Simulation summary

Ni2AuZn (Cmmm)
functional: PBEsol
remark: doubtful: the average over energy may be far from the value at the Fermi level itself, and can even change the other way
near-Fermi-level density of states (DOS, window half-width ≈ 0.2 eV): 0.660 states/eV per atom

rhombohedral ordered Sn0.2Ge0.8 (R3m, #160), [0001] axis strained uniaxially by +0.8%
functional: PBEsol
near-Fermi-level density of states (DOS, window half-width ≈ 0.2 eV): 0.060 states/eV per atom
E_strained − E_unstrained: 0.586 meV per atom
tension-positive uniaxial stress: 0.857 GPa

YNi4Al (Cmmm)
functional: LDA
near-Fermi-level density of states (DOS, window half-width ≈ 0.2 eV): 0.514 states/eV per atom

rhombohedral AlBaCu2 (R-3m, #166), [0001] axis strained uniaxially by +0.75%
functional: HSE06
near-Fermi-level density of states (DOS, window half-width ≈ 0.2 eV): 0.446 states/eV per atom
avg. Fermi velocity v_F: 6.620 10⁵ m/s
E_strained − E_unstrained: 0.290 meV per atom
tension-positive uniaxial stress: 0.629 GPa

rhombohedral Ga3Ti2Zn (R-3m, #166)
functional: HSE12s+SOC
near-Fermi-level density of states (DOS, window half-width ≈ 0.2 eV): 0.431 states/eV per atom

cubic Al4HfTa (F-43m, #216)
functional: LDA
near-Fermi-level density of states (DOS, window half-width ≈ 0.2 eV): 0.430 states/eV per atom

tetragonal P2Ru2Sc (I4/mmm, #139)
functional: HSE06
near-Fermi-level density of states (DOS, window half-width ≈ 0.2 eV): 0.299 states/eV per atom

rhombohedral Mg2NbO6Ti (R3, #146)
functional: r2SCAN
near-Fermi-level density of states (DOS, window half-width ≈ 0.2 eV): 0.401 states/eV per atom
spin polarisation of the electronic states near the Fermi level: 99.76 %
largest local magnetic moment (spin contribution): 0.435 μ_B

hexagonal MoNiRu (P-6m2, #187), constrained to the MoNiCu lattice
functional: LDA
near-Fermi-level density of states (DOS, window half-width ≈ 0.2 eV): 1.411 states/eV per atom
avg. Fermi velocity v_F: 3.073 10⁵ m/s
largest local magnetic moment (spin contribution): 0.000 μ_B

cubic CoNi (Pm-3m, #221)
functional: AM05
near-Fermi-level density of states (DOS, window half-width ≈ 0.2 eV): 1.831 states/eV per atom
avg. Fermi velocity v_F: 2.140 10⁵ m/s
spin polarisation of the electronic states near the Fermi level: -79.12 %
largest local magnetic moment (spin contribution): 1.647 μ_B
experiment: CoNi (Fm-3m): ordered moment 1.8 μB (for Co, neutron diffraction)

CaCuRuGe2 (I-4m2)
functional: GAM
near-Fermi-level density of states (DOS, window half-width ≈ 0.2 eV): 0.620 states/eV per atom

Ga3Al (Pm-3m)
functional: PBEsol
near-Fermi-level density of states (DOS, window half-width ≈ 0.2 eV): 0.421 states/eV per atom
orientationally averaged unscreened plasma frequency: 12.17 eV
(ρλ)_avg over directions: 5.310 10⁻¹⁶ Ω m²